1. SiSe (silicon monoselenide) (space group Cmc21): r²SCAN+rVV10 (remark: without LO-TO splitting) highest Γ-point phonon frequency 528 cm-1